Calculated properties

When the point defect Sc_Zr in monoclinic ZrO2 in P21/c, no. 14 is calculated with r2SCAN with HSE06 band edges, the emission linewidth at 300 K for electron capture by the 0 charge state is 0.63 eV.
When the point defect N_i in Ca4CN4 in Pnma, no. 62 is calculated with r2SCAN with HSE06 band edges, the emission bandwidth at 300 K for hole capture by a center of charge -1 is 0.61 eV.